formula  case  method  remark  transition-state energy relative to that on the clean surface, both referenced to the gas phase [eV]
reaction SiHCl3* → SiCl3* + H* on Si-terminated MnP-type RhSi(011) (axes b < a < c) precovered with 3.8 PF3 per nm²  surface cell area 1.58 nm²  r2SCAN+rVV10//rev-vdW-DF2  the same calculation in rev-vdW-DF2 missed its lab check on clean surfaces' barriers; it binds differently on the clean surface  0.26
Langmuir–Hinshelwood step TaBr$_5$* + Si* → TaBr$_4$* + SiBr* on Si-precovered (11.8 Si per nm²), Si-terminated TaSi$_2$(10$\bar{1}$2)  surface cell area 1.53 nm²  rev-vdW-DF2  this method missed its lab check on clean surfaces' barriers; the clean surface was searched harder than the layer  0.37
the reaction CH3CH2I* → CH3CHI* + H* on Ir(111) precovered with 1.9 (MeCp) per nm²  1.61 nm² cell  optB88-vdW//rev-vdW-DF2  the same calculation in rev-vdW-DF2 missed its lab check on clean surfaces' barriers; the barrier may be too high, as the path starts above the reactants' lowest state; the clean surface's cell may differ in width  0.40
reaction SiH$_3$N(CH$_3$)$_2$* → SiH$_2$N(CH$_3$)$_2$* + H* on Si-terminated CoSi$_2$(111) precovered with 3.4 (EtCp) per nm²  surface cell area 1.49 nm²  optB88-vdW//rev-vdW-DF2  the same calculation in rev-vdW-DF2 missed its lab check on clean surfaces' barriers; the layer has a lower arrangement that the search missed; the barrier may be too high, as the path starts above the reactants' lowest state; the clean surface was searched harder than the layer; it binds differently on the clean surface; the clean surface's cell may differ in width; the clean surface's value is doubtful  1.84
WF$_6$(ads) → WF$_5$(ads) + F(ads) on Si-terminated tetragonal WSi$_2$(112), N(CH$_3$)$_2$-precovered at 3.2 nm⁻²  surface cell area 1.24 nm²  optB88-vdW//rev-vdW-DF2  the same calculation in rev-vdW-DF2 missed its lab check on clean surfaces' barriers; the clean surface's value is doubtful; it binds differently on the clean surface  0.04
reaction Ru(C6H6)(chd)* → Ru(C6H6)* + chd* on Ru(10-15) precovered with 5.9 NH per nm²  1.69 nm² cell, chd: 1,3-cyclohexadiene  optB88-vdW//rev-vdW-DF2  the same calculation in rev-vdW-DF2 missed its lab check on clean surfaces' barriers; the barrier may be far too high, as the path may not begin at the reactant's lowest pose; the layer rearranges into a higher form than its reference, and a lower one may exist; the search may have missed a lower arrangement of the layer; DFT didn't follow the whole path; it binds differently on the clean surface  2.56
reaction Al(N(CH3)2)3* → Al(N(CH3)2)2* + N(CH3)2* on Al/Ni-terminated NiAl(110) precovered with 3.0 (Cp) per nm²  surface cell area 1.64 nm²  rev-vdW-DF2  this method missed its lab check on clean surfaces' barriers; the layer rearranges into a higher form than its reference, and a lower one may exist; it binds differently on the clean surface  2.20
reaction MoCp(CO)2(NO)* → MoCp(CO)2* + NO* on Mo(321) precovered with 1.8 (Cp) per nm²  surface cell area 1.67 nm²  RPBE//rev-vdW-DF2  the saddle has no imaginary mode on a rigid slab; the clean surface's value is doubtful  1.64
reaction Rh(C2H4)2(Cp)* → Rh(C2H4)2* + (Cp)* on Rh(111) precovered with 5.1 O per nm²  surface cell area 1.57 nm²  r2SCAN+rVV10//rev-vdW-DF2  the same calculation in rev-vdW-DF2 missed its lab check on clean surfaces' barriers; the energy of spin polarization is rev-vdW-DF2's; the clean surface's value is doubtful; only an estimate, as no saddle converged; the slab's lower magnetic state isn't used  0.46
SiH$_3$N(CH$_3$)$_2$* dissociation to SiH$_2$N(CH$_3$)$_2$* + H* over F-precovered (13.2 nm⁻²), Si-terminated C54-TiSi$_2$(111)  surface cell area 1.36 nm²  optB88-vdW//rev-vdW-DF2  the same calculation in rev-vdW-DF2 missed its lab check on clean surfaces' barriers; the layer has a lower arrangement that the search missed; the barrier may be too high, as the path starts above the reactants' lowest state; the surface itself rearranges; counts from the reactant's rearranged layer; the top may be too high, as its layer is in a higher form than the reactant's; the search may have missed a lower arrangement of the layer; may include a further rebuilding of the surface; the layer is metastable; the clean surface's value is doubtful  0.50
reaction Pt(CH3)3(Cp)* → Pt(CH2)(CH3)2(Cp)* + H* on Si-terminated PtSi(011) (axes b < a < c) precovered with 3.8 N(CH3)2 per nm²  surface cell area 1.58 nm²  rev-vdW-DF2  this method missed its lab check on clean surfaces' barriers; it binds differently on the clean surface  0.86
Al(CH$_3$)$_2$Cl* dissociation to Al(CH$_3$)$_2$* and Cl* on the Al/Rh-terminated RhAl(110) surface at a preadsorbed F coverage of 11.9 nm⁻²  surface cell area 1.01 nm²  r2SCAN+rVV10//rev-vdW-DF2  the same calculation in rev-vdW-DF2 missed its lab check on clean surfaces' barriers; the layer has a lower arrangement that the search missed; the surface itself rearranges; may include a further rebuilding of the surface; it binds differently on the clean surface  0.21
SiH$_3$Cl(ads) → SiH$_2$Cl(ads) + H(ads) on NbSi$_2$(10$\bar{1}$2) (Si termination, I precoverage 5.2 nm⁻²)  surface cell area 1.53 nm²  r2SCAN+rVV10//rev-vdW-DF2  the same calculation in rev-vdW-DF2 missed its lab check on clean surfaces' barriers; the saddle has no imaginary mode on a rigid slab; the layer rearranges into a higher form than its reference, and a lower one may exist; getting through the layer probably has a higher barrier; it binds differently on the clean surface  0.70
the reaction Si2H6* → SiH3SiH2* + H* on Si-terminated Mo3Si(110) precovered with 7.4 Br per nm²  1.35 nm² cell  optB88-vdW//rev-vdW-DF2  the same calculation in rev-vdW-DF2 missed its lab check on clean surfaces' barriers; the layer rearranges into a higher form than its reference, and a lower one may exist; it binds differently on the clean surface  1.95
the reaction SiH3CH3* → CH3* + SiH3* on Co/Si-terminated CoSi(100) precovered with 1.9 (Cp) per nm²  1.56 nm² cell  RPBE//rev-vdW-DF2  the clean surface was searched harder than the layer; the clean surface's cell may differ in width; the clean surface's value is doubtful  0.29
the reaction SiH3CH3* → CH3* + SiH3* on Ni-terminated δ-Ni2Si(100) (axes b < a < c) precovered with 5.7 CO per nm²  1.05 nm² cell  rev-vdW-DF2  this method missed its lab check on clean surfaces' barriers; the layer rearranges into a higher form than its reference, and a lower one may exist; only an estimate, as no saddle converged; the clean surface's value is doubtful  1.29
reaction Cu(P(CH3)3)(Cp)* → Cu(cyclo[CCHCHCHCH])(P(CH3)3)* + H* on Al-terminated θ-CuAl2(001) precovered with 3.3 (Cp) per nm²  surface cell area 1.83 nm²  optB88-vdW//rev-vdW-DF2  the same calculation in rev-vdW-DF2 missed its lab check on clean surfaces' barriers; the surface itself rearranges; the layer rearranges into a higher form than its reference, and a lower one may exist; the search may have missed a lower arrangement of the layer; it binds differently on the clean surface  0.80
Si$_2$H$_6$* → SiH$_3$SiH$_2$* + H* on Ru/Si-terminated CsCl-type RuSi(110) with 13.4 O/nm² preadsorbed  surface cell area 0.97 nm²  RPBE//rev-vdW-DF2  the layer has a lower arrangement that the search missed; the saddle has no imaginary mode on a rigid slab; the surface itself rearranges; may include a further rebuilding of the surface; DFT didn't follow the whole path; it binds differently on the clean surface  2.05